Computed values

1. otherwise Cl-terminated Si(001)-(2×1) with rebonded SB steps, reaction Cl* + H* → HCl(g) (recombinative desorption) at two neighbouring rebonded atoms at a step's foot (Si-Cl and Si-H), 4.73 nm² cell: transition-state theory on HSE06-D3(BJ)//r²SCAN+rVV10 (remark: r2SCAN+rVV10 missed its lab check on barriers; the products lie above the transition state; the saddle may be that of another motion) log10[k(400 °C)/s⁻¹] -7.4, log10[k(600 °C)/s⁻¹] -2.4, log10[k(800 °C)/s⁻¹] 0.7, log10[k(1000 °C)/s⁻¹] 2.9